Calculated properties

With HSE06, we obtain for the H-Al pair (Hᵢ–Al_Si) in diamond cubic Si (in its lowest form at each charge) (remark: it may have changed its form) a change in formation energy at +2% biaxial strain in the (001) plane in the most favourable orientation (charge 0) of -211 meV.